[optB86b-vdW] ordered CaZn2Ge0.5Si1.5 [P-4m2], V_{Zn}^{0} defect (site 1 of 3), 30 atoms per supercell, pure elements as reference (remark: doubtful: it includes the strain energy of another functional's geometry): formation energy = 1.0 eV